DFT results

When Ti substituting for Si at the asymmetric 82° grain boundary (-1 3 -2)/(-1 0 1) in C54 TiSi2 (lowest arrangement found, 4.97 antisite atoms per nm², with a the shortest axis and c the longest) is calculated with PBEsol (remark: not checked against measurements; a lower structure may exist), the mean E_seg per antisite atom (vs. substitutional site in bulk TiSi2, negative = bound) is -1.28 eV.